DFT results

Within r²SCAN+rVV10, ZnIn2SnCl6 in P1 is found to have an electron DOS mass mde of 3.0 m0, an effective DOS Nc (T = 300 K) of 1.3e+20 cm⁻³, a ΔE to next CB of 0.23 eV, a hole effective mass of 2.2 m0, a density-of-states mass md* for holes of 4.6 m0 and a VB effective density of states at 300 K of 2.5e+20 cm⁻³.

Within r2SCAN, PdTeO4 in P21/c is found to have an electron DOS mass mde of 0.80 m0, an effective DOS Nc (T = 300 K) of 1.8e+19 cm⁻³, an energy separation to the next conduction band of the same spin of 0.63 eV, a hole effective mass of 2.2 m0, a density-of-states mass md* for holes of 6.8 m0 and a VB effective density of states at 300 K of 4.4e+20 cm⁻³.